At the PBEsol level, the (110) surface of TiNbCN (P4/mmm) (4.3 Å film) shows a mean distance to the closest neighbouring atom of 2.075 Å, a film thickness (nucleus to nucleus) of 2.289 Å and a smallest interatomic separation of 2.014 Å.
According to PBEsol, the (10-10) surface of TaNbN2 (P-3m1) (5.1 Å film) has a WF of 4.02 eV.
At the SevenNet-0 (machine-learned potential) level, the monoclinic LiYO2(010) surface (film thickness 6.1 Å) shows a specific surface energy of 1.21 J m⁻².
According to PBE, the (11-20) surface of Al3NPAs (P3m1) (5.5 Å film) (remark: doubtful: it includes the strain energy of another functional's geometry) has a specific surface energy of 0.55 J m⁻².